According to DFT-PBEsol, KMn8O16 (potassium manganese oxide) (P4/n) has a volume per atom of 10.6 Å3/atom.

At the HSEsol level, NaAcMg4Zn12N12 (R3) shows a volume per atom of 11.6 Å3/atom.

According to r2SCAN+rVV10, AuIn2S3Cl (R-3m) has a volume per atom of 22.9 Å3/atom.

According to DFT-r2SCAN, Li2PrGe2 (lithium praseodymium germanide) (I4/mmm) has a volume per atom of 20.0 Å3/atom.

At the DFT-r2SCAN level, Mg2TiO4 (P2/c) shows a volume per atom of 10.7 Å3/atom.

According to DFT-r2SCAN, Ga2Ti3O8 (gallium titanium oxide) (P-3m1) has a volume per atom of 13.2 Å3/atom.

At the r2SCAN+rVV10 level, W3TeSe5 (Cmc21) shows a volume per atom of 21.6 Å3/atom.

At the DFT-r2SCAN level, Sc6MoO12 (scandium molybdenum oxide) (R-3) shows a volume per atom of 11.3 Å3/atom.

According to r2SCAN+rVV10, RbCuSiTe2Se (C2221) has a volume per atom of 30.1 Å3/atom.

According to r2SCAN+rVV10, CsRh4Ge3 (cesium rhodium germanide) (R-3m) has a volume per atom of 20.8 Å3/atom.

According to r2SCAN+rVV10, ordered PdTe1.5S0.5 (P63/mmc) has a volume per atom of 22.8 Å3/atom.

At the r2SCAN+rVV10 level, LuScSb2 (lutetium scandium antimonide) (R-3m) shows a volume per atom of 26.5 Å3/atom.